Computed values

## InGaZnO4 (amorphous, low density, 5.24 g/cm³), In atom (neighbours O at 2.15, 2.23, 2.25, 2.30 and 2.47 Å; H at 1.75 Å; nearest metal Zn at 2.96 Å; 1.75 Å from the defect) at interstitial H (charge -1; as H on metal; nearest metals In at 1.7 Å, Ga at 2.7 Å, Zn at 3.0 Å, Zn at 3.3 Å and Ga at 3.5 Å)
LAK ΔSCF on r2SCAN geometries results
remark: not checked against measurements; a learned potential made the glass; usually not the lowest form at this charge; without the cell's charged background, about 0.2 eV higher per unit of positive charge
core-level In 3d binding-energy shift (relative to its element's mean in the defect-free film): -0.08 eV

## glassy In2O3, In atom (neighbours O at 2.08, 2.09, 2.12, 2.20 and 2.46 Å; nearest metal In at 3.26 Å; 3.09 Å from the defect) at interstitial H (charge +1; as a hydroxyl; nearest metals In at 2.9 Å, In at 2.9 Å, In at 2.9 Å, In at 3.1 Å and In at 3.1 Å)
HSE06 ΔSCF on r2SCAN geometries results
remark: not checked against measurements; a learned potential made the glass; without the cell's charged background, about 0.2 eV higher per unit of positive charge
core-level In 3d binding-energy shift (relative to its element's mean in the defect-free film): 0.30 eV